The (10-10) surface of Ti3Nb3Ge2Si (P-62m) (5.9 Å film) was studied in HSE12s, where its work function equals 3.94 eV.
The (001) surface of Pt₅NiCu₆ (Immm, #71) (slab thickness = 11.4 Å) was studied in rMS-RPBEl (remark: doubtful), where its work function equals 5.07 eV.